Calculated properties

Task: estimate the PBE+D3(BJ) result for Hf2ZrVSe8 [P-3m1] (on the lattice of Hf2ZrVS8).
Answer: D(E) averaged from about 0.4 eV below to about 0.4 eV above E_F 0.331 states/eV per atom, spin polarisation in the vicinity of the Fermi level 38.49 % and maximum local spin moment 1.105 μ_B